Crystal	Symmetry	Case	Theory	Remark	Result
Ag2 Ga1 Si1 Sr1	-	(100) slab, with a thickness of about 9 Å, orientation given in the ordered crystal's own axes	HSE	-	DOS within ~0.2 eV of E_F 0.248 states/eV per atom
monoclinic Cl6 K2 S1	#12	Bi_S defect, substitution level 1/4	DFT-LDA	-	total magnetization of the cell 0.928 μ_B; maximum local spin moment 0.119 μ_B
RbGaPH	P3m1	Ba substituting for Rb, 1 in 9	HSE	doubtful: it includes the strain energy of another functional's geometry	substitution energy E_sub 0.35 eV
tetragonal Ca1 Cl3 Rb1(100)	#127	11.1 Å thick layer	r2SCAN+D4	doubtful: it includes the strain energy of another functional's geometry	surface energy γ 0.34 J/m^2
tetragonal Cu15 Ni4 Rh1	#123	-	r²SCAN	-	ΔE_f 0.04 eV atom⁻¹
tetragonal C3 Ti2 Zr1	#139	B_C defect (next to 2 Ti and 4 Zr), substitution level 1/15	DFT-LDA	-	DOS within ~0.4 eV of E_F 0.178 states/eV per atom
SrCd2	Imma	(110) surface, 8.5 Å film	r²SCAN	-	surface energy γ 0.75 J/m^2
B2 DyAl	-	-	GGA-PBEsol	-	magnetization M 2.36 Bohr magnetons per atom